Simulation summary

formula  case  method  remark  harmonic free energy of adsorption at 10 Pa (200 °C) [eV]  harmonic free energy of adsorption at 10 Pa (300 °C) [eV]  harmonic free energy of adsorption at 10 Pa (400 °C) [eV]
C₂H₂* on Ru(101̄1)  -  RPBE//rev-vdW-DF2  the same calculation in rev-vdW-DF2 missed its lab check on binding energies  -1.40  -1.15  -0.89
SiH₂F₂ on the Si/Ti-terminated C54 TiSi₂(131) surface (a < b < c setting)  -  optB88-vdW//rev-vdW-DF2  the same calculation in rev-vdW-DF2 missed its lab check on binding energies; some starts fell apart, so it may be short-lived  0.05  0.31  0.56
tmeda adsorbed on Si-terminated NiSi2(111)  tmeda: tetramethylethylenediamine  optB88-vdW//rev-vdW-DF2  the same calculation in rev-vdW-DF2 missed its lab check on binding energies  -0.04  0.25  0.55
TaCl₄* on Al-terminated Al₃Ta(110)  -  r2SCAN+rVV10//rev-vdW-DF2  the same calculation in rev-vdW-DF2 missed its lab check on binding energies; the program warned about an electronic state  -1.95  -1.66  -1.38
O₂ adsorbed on the Al/Co termination of CoAl(110)  -  r2SCAN+rVV10//rev-vdW-DF2  the same calculation in rev-vdW-DF2 missed its lab check on binding energies; some starts fell apart, so it may be short-lived; the slab's lower magnetic state isn't used  -0.96  -0.71  -0.47
surface-bound SiH₂I₂ on IrSi (011) in the b < a < c axis setting, Si-terminated  -  r2SCAN+rVV10//rev-vdW-DF2  the same calculation in rev-vdW-DF2 missed its lab check on binding energies; some starts fell apart, so it may be short-lived  0.41  0.67  0.92
CH₂CHCCH on Al-terminated θ-CuAl₂(001)  -  rev-vdW-DF2  this method missed its lab check on binding energies  -1.21  -0.91  -0.61
PF₃* on Mo(110)  -  optB88-vdW//rev-vdW-DF2  the same calculation in rev-vdW-DF2 missed its lab check on binding energies  -0.28  -0.03  0.21
CH₃CH(CH₃)OH* on Rh(111)  -  r2SCAN+rVV10//rev-vdW-DF2  the same calculation in rev-vdW-DF2 missed its lab check on binding energies; the slab's lower magnetic state isn't used  0.20  0.45  0.69
IrCl3 adsorbed on Ir(111)  -  rev-vdW-DF2  this method missed its lab check on binding energies  -3.17  -2.88  -2.58
CH3CN adsorbed on Ni/Si-terminated NiSi(111)  -  r2SCAN+rVV10//rev-vdW-DF2  the same calculation in rev-vdW-DF2 missed its lab check on binding energies  -0.78  -0.51  -0.23
TiI4 adsorbed on Al-terminated Al3Ti(110)  -  r2SCAN+rVV10//rev-vdW-DF2  the same calculation in rev-vdW-DF2 missed its lab check on binding energies; may include the slab's own magnetism  -1.28  -1.01  -0.73
MoOBr2 adsorbed on Mo/Si-terminated tetragonal MoSi2(110)  -  optB88-vdW//rev-vdW-DF2  the same calculation in rev-vdW-DF2 missed its lab check on binding energies  -3.27  -2.95  -2.64
Ni(Me-amd)2 adsorbed on Ni(111)  Me-amd: N,N'-dimethylacetamidinate  optB88-vdW//rev-vdW-DF2  the same calculation in rev-vdW-DF2 missed its lab check on binding energies  -1.40  -0.99  -0.58
CH3I adsorbed on Cu(111)  -  r2SCAN+rVV10//rev-vdW-DF2  the same calculation in rev-vdW-DF2 missed its lab check on binding energies  0.31  0.52  0.73
AlCl3 adsorbed on Al/Rh-terminated RhAl(110)  -  RPBE//rev-vdW-DF2  the same calculation in rev-vdW-DF2 missed its lab check on binding energies  0.30  0.55  0.80
TiCl₄ adsorbed on the N/Ti termination of TiN(100)  -  optB88-vdW//rev-vdW-DF2  the same calculation in rev-vdW-DF2 missed its lab check on binding energies  -2.57  -2.29  -2.01
CoI₂* on Si-terminated CoSi₂(111)  -  rev-vdW-DF2  this method missed its lab check on binding energies  -2.63  -2.35  -2.07
Al(N(CH3)2)2(EtCp) adsorbed on Al/Ni-terminated NiAl(110)  -  r2SCAN+rVV10//rev-vdW-DF2  the same calculation in rev-vdW-DF2 missed its lab check on binding energies  -1.04  -0.69  -0.34
SiH3F adsorbed on W(110)  -  r2SCAN+rVV10//rev-vdW-DF2  the same calculation in rev-vdW-DF2 missed its lab check on binding energies  -2.03  -1.78  -1.53
surface-bound C₂H₂ on PtSi (011) in the b < a < c axis setting, Si-terminated  -  RPBE//rev-vdW-DF2  the same calculation in rev-vdW-DF2 missed its lab check on binding energies  -0.61  -0.36  -0.10
CH3OH adsorbed on Si-terminated Mo3Si(110)  -  optB88-vdW//rev-vdW-DF2  the same calculation in rev-vdW-DF2 missed its lab check on binding energies  0.45  0.69  0.93
C₂H₄ adsorbed on the Al/Sc termination of Al₃Sc(111)  -  optB88-vdW//rev-vdW-DF2  the same calculation in rev-vdW-DF2 missed its lab check on binding energies  0.25  0.50  0.75